Simulation summary

At the DD-PBE0 level, Ca₅ZnO₆ (space group C2/m) shows a computed width of the largest electronic gap close to E_F of 6.030 eV and a computed energy gap between occupied and unoccupied states of 6.030 eV.
According to hybrid DFT (HSE06), MgTiZn₂ (space group Fm3̄m) (remark: doubtful: it includes the strain energy of another functional's geometry) has an E_form of 0.0 eV atom⁻¹.
According to hybrid DFT (HSE06), Fe₂CoPt₅Ni₄ (space group P1) (remark: doubtful: it includes the strain energy of another functional's geometry) has an E_form of -0.4 eV atom⁻¹.
According to r²SCAN+rVV10, a neutral Ge-on-Mo antisite in MoGeO4 (space group I41md) (24-atom cell, from the pure elements) (remark: doubtful: it includes the strain energy of another functional's geometry) has an E_f of 1.0 eV.
At the vdW-DF2 level, the ZrPt₆Zn₅(0 1 0) surface (space group Cmmm) (6.0 Å film) shows a work function φ of 5.0 eV.
According to HSE12s, Cu substituting for Ni in Ti2Ni2Al (space group P4/mbm) (1 in 12) has a density of states within about 0.4 eV of the Fermi energy of 0.457 states/eV per atom.
At the DFT (r2SCAN) level, the V_{Zr}⁰ defect (5-fold site) in Zr₅Sb₃ (space group P6₃/mcm) (32-atom cell) shows a density of states within about 0.4 eV of the Fermi energy of 0.686 states/eV per atom.
According to WC, ScZrInGa (space group P4mm) has a density of states within about 0.2 eV of the Fermi energy of 0.997 states/eV per atom.
At the DFT (r2SCAN) level, ordered Zn₀.₅Cd₀.₂₅Hg₀.₂₅Te (space group I4̄2m) shows an E_form of -0.5 eV atom⁻¹.
According to DFT (r2SCAN), the V_{Rh}⁰ defect in Mg₄Rh₂PtAu (space group R3̄m) (32-atom cell) has a density of states within about 0.4 eV of the Fermi energy of 0.293 states/eV per atom.
According to DFT (r2SCAN), SrLaCo (space group Cmcm) has a density of states within about 0.2 eV of the Fermi energy of 1.066 states/eV per atom.
At the DFT (r2SCAN) level, the Ag_{Mg} defect in MgZr₃Ti₂ (space group P4/mmm) (1 in 4) shows a lattice constant a of 3.050 Å, a c-axis lattice parameter of 13.47 Å, a ⟨d_NN⟩ (dopant site, 12-fold coordination) of 3.203 Å and a change in cell volume per atom of -1.766 %.
According to HISS, the PbSn₄S₅(1 0 0) surface (space group I4) (4.6 Å film) (remark: doubtful: it includes the strain energy of another functional's geometry) has a surface formation energy of 0.2 J/m^2.
According to hybrid DFT (HSE06), the SrCaInN(0 0 1) surface (space group Cmcm) (7.4 Å film) has a work function φ of 3.1 eV.
At the DFT (PBEsol) level, Ag substituting for Si (site 2 of 2) in SiO2 (space group Cc) (1 in 12) (remark: doubtful: the cell isn't fully relaxed) shows a substitution energy E_sub of 12.4 eV.
At the DFT (r2SCAN) level, the Ta₅Cr(1 0 0) surface (space group C2/m) (9.7 Å film) shows a mean NN distance of 2.662 Å, a film thickness (nucleus to nucleus) of 7.737 Å and a shortest nearest-neighbor distance of 2.574 Å.
According to DFT (PBEsol), the La₃Co₂Ge₄(0 1 0) surface (space group C2/m) (4.2 Å film) has a density of states within about 0.2 eV of the Fermi energy of 0.767 states/eV per atom.
At the rMS-RPBEl level, the BaLaTe₂(112̄0) surface (space group R3̄m) (11.6 Å film) (remark: doubtful) shows a density of states within about 0.2 eV of the Fermi energy of 0.525 states/eV per atom.
At the DFT (PBEsol) level, VRu₅ (space group P1) shows a density of states within about 0.4 eV of the Fermi energy of 0.913 states/eV per atom.
At the DFT (PBEsol) level, the (100) surface of Ni4Cu5 (space group I4/mmm) (11.2 Å film) shows a surface formation energy of 2.3 J/m^2.
According to MACE-MPA-0+D3(BJ) (machine-learned potential), ordered Sc₀.₈Ga₀.₂N (space group Immm) has a modulus of rigidity (Hill average) of 143.3 GPa, a polycrystalline Young's modulus (Hill) of 351.6 GPa, a ν_H of 0.226, an isotropic aggregate V_P of 9.106 km s⁻¹, a polycrystalline shear wave velocity of 5.416 km s⁻¹ and a Debye temperature from elastic wave velocities of 806.2 K.
At the HSE06+D3 level, the Y_{La} defect in LaH₂I (space group P3̄m1) (25% Y) shows a computed width of the largest electronic gap close to E_F of 2.468 eV and a computed energy gap between occupied and unoccupied states of 2.468 eV.
According to rVV10, VCrCl₄I₂ (space group C2/m) (remark: not the ground state) has a frequency of the highest optical mode at Γ in the computed cell of 344.0 cm-1 and a maximum site-projected spin moment of 2.730 Bohr magnetons.
According to HSE06+D3(BJ), AuN2Se (space group P-1) has a cell volume per atom of 23 Å³ per atom.
At the rMS-RPBEl level, a 2D sheet of NbMo₂SSe₅ shows a work function φ of 5.4 eV.
At the DFT (LDA) level, the Sc₂HfIr₂(112̄0) surface (space group P3̄m1) (8.9 Å film) shows a work function φ of 4.0 eV.
According to DFT (r2SCAN), the RbNiBr₃(101̄0) surface (space group P6₃/mmc) (12.5 Å film) (remark: not the ground state) has a surface formation energy of 0.1 J/m^2.
At the MACE-MPA-0+D3(BJ) (machine-learned potential) level, HfZrMoO₆ (space group Cm) shows a bulk modulus of 206 GPa.
At the DFT (LDA) level, the Mo_{Si} defect (site 1 of 3) in moissanite-6H (SiC) (4.17% Mo) (remark: doubtful: the moment doesn't fit the electron count, so bands are partly filled on this k-mesh) shows a net spin magnetisation per cell of 0.939 Bohr magnetons and a maximum site-projected spin moment of 0.794 Bohr magnetons.
According to WC, hR24-WB₃ has a density of states within about 0.2 eV of the Fermi energy of 0.098 states/eV per atom.
At the DFT (r2SCAN) level, Be substituting for B in K2LiBO3 (space group C2) (1 in 4) shows a net spin magnetisation per cell of 1 Bohr magnetons and a maximum site-projected spin moment of 0.459 Bohr magnetons.
At the DFT (r2SCAN) level, the (010) surface of Au2Al (space group Cmc21) (13.3 Å film) shows a surface formation energy of 1.2 J/m^2.